DFT results

- Nb2MnSi2 (P4/mbm), (100) surface, 9.5 Å film: r2SCAN+rVV10 (remark: not the ground state) workfunction 3.9 eV
- NbVC (C2/m), (010) surface, 7.5 Å film: DFT (r2SCAN) surface formation energy 3.1 J/m^2
- MgRuGa2 (P21/c), (010)-oriented surface, 3.7 Å film: DFT (r2SCAN) workfunction 3.9 eV
- HfNb5Pd4Al6 (Amm2): DFT (PBEsol) density of states within about 0.4 eV of the Fermi energy 0.585 states/eV per atom, ΔE_mix vs. P-62m Hf3Pd2Al3 and P-62m Nb3Pd2Al3 4.667 meV/atom
- Rb2ZnGe (Cmcm), neutral zinc antisite on the germanium site, 32-atom cell: DFT (r2SCAN) mean outward displacement of first-shell atoms from the defect site -0.075 Å, maximum displacement of a host atom from its unrelaxed position 0.283 Å
- SrBi2O4 (C2/m), potassium substitutional on strontium, 1 in 4: r2SCAN+D3(BJ) unit cell dimension a 19.14 Å, unit-cell edge length b 4.331 Å, lattice parameter c 5.915 Å, average nearest-neighbor distance at the 7-coordinate dopant site 2.807 Å, lattice volume change on a per-atom basis -2.522 %
- ScCu5Ga7 (Cm), zinc substitutional on gallium (next to 4 Cu, 9 Ga and 1 Sc), 1 in 14: SG4 (remark: doubtful: it includes the strain energy of another functional's geometry) energy of substitution 0.0 eV
- ordered Ga0.4Al0.6P (Cm): MACE-MPA-0 (machine-learned potential) average volume per atom 21 Å3/atom